We ran r²SCAN on CaFe2O4-type La₂BaO₄ and found that its pressure derivative of the average refractive index (dn/dP) is 5.48 10⁻³ per GPa, its largest stress-optical coefficient is 2.09 per TPa, its maximum acousto-optic figure of merit M2 for longitudinal waves is 3.40 10⁻¹⁵ s³/kg and its largest Brillouin scattering figure of merit n⁷p²/ρv is 69.4 10⁻⁹ m² s/kg.
We ran r2SCAN+rVV10 on the (010) surface of NaLiMgSiS4 in Pc and found that its E_vac − E_VBM is 6.2 eV.